Calculated properties

| Crystal | Symmetry | Method | Result |
|---|---|---|---|
| HfNI | Pmmn | r2SCAN, averaged at 300 K | ⟨mh*⟩ 0.43 m0 |
| PbGe3S4 | Pm | r2SCAN, averaged at 300 K | ⟨mh*⟩ 0.64 m0 |
| TlBiMo2O8 | I222 | r2SCAN, averaged at 300 K | ⟨mh*⟩ 0.94 m0 |
| Ag2BeGeTe4 | I-4 | r2SCAN+rVV10, averaged at 300 K | ⟨mh*⟩ 0.42 m0 |
| NaLi2BN2 | I4/mmm | a calculation of effective masses (r2SCAN on HSE06's structure, without spin-orbit coupling) | ⟨mh*⟩ 1.19 m0; conduction-band density of states effective mass 0.56 m0; electron effective mass in the lightest direction 0.41 m0; maximum directional electron effective mass 1.13 m0; CB to CB+1 separation ΔE at the CBM k-point 2.59 eV; DOS effective mass md* for holes 3.11 m0 |
| bismuth(III) bromide (BiBr3) | P2_1/c | r2SCAN+D4, averaged at 300 K | ⟨mh*⟩ 3.54 m0 |
| InGa2Se3 | P1 | r2SCAN+rVV10, averaged at 300 K | ⟨mh*⟩ 0.36 m0 |
| Ge2SiSe4 | Pc | r2SCAN, averaged at 300 K | ⟨mh*⟩ 0.43 m0 |
| LiMn2CuAs2 | P42/nmc | r2SCAN, averaged at 300 K | ⟨mh*⟩ 0.96 m0 |
| ThNI | P4/nmm | r2SCAN+rVV10, averaged at 300 K | ⟨mh*⟩ 1.24 m0 |
| chalcopyrite magnesium silicon nitride | - | r2SCAN, averaged at 300 K | ⟨mh*⟩ 1.78 m0 |
| Cu3TaTe2Se2 | Cmm2 | r2SCAN, averaged at 300 K | ⟨mh*⟩ 0.55 m0 |